We ran r2SCAN+rVV10 on a free-standing (011) film of 8 cation layers cut from monoclinic (P21/c) Hf0.5Zr0.5O2 (Hf and Zr in alternate planes, with 1 × (3 O replaced by 2 N) on each face per 38 Å² cell) (remark: not checked against measurements) and found that its mean cation Bader charge in cation layer 1 (counted from the face with the higher vacuum level) is 2.44 e, its mean cation Bader charge in cation layer 2 (counted from the face with the higher vacuum level) is 2.56 e, its mean cation Bader charge in cation layer 3 (counted from the face with the higher vacuum level) is 2.63 e, its mean cation Bader charge in cation layer 4 (counted from the face with the higher vacuum level) is 2.66 e, its mean cation Bader charge in cation layer 5 (counted from the face with the higher vacuum level) is 2.66 e and its mean cation Bader charge in cation layer 6 (counted from the face with the higher vacuum level) is 2.64 e.